Calculated properties

WNi2Si3 (space group Pmc21) by BLYP -> mean atomic volume 13.8 Å^3/atom
Tl<sub>3</sub>Cs<sub>2</sub>Cl<sub>5</sub> (space group C2/m, No. 12), (100) surface, 20.0 Å thick by HISS -> theoretical band gap 4.11 eV
Sb<sub>4</sub>Te<sub>3</sub> (space group C2/m, No. 12), P-for-Te substitution (P<sub>Te</sub>) (site 2 of 3), substituted fraction x = 1/18 by TM (remark: doubtful: it includes the strain energy of another functional's geometry) -> ΔE<sub>sub</sub> 0.69 eV
Zn<sub>3</sub>Mo (space group Pm-3m, No. 221), (111) surface, 11.0 Å thick by r2SCAN meta-GGA -> average DOS within approximately ±0.2 eV of the Fermi level 0.517 states/eV per atom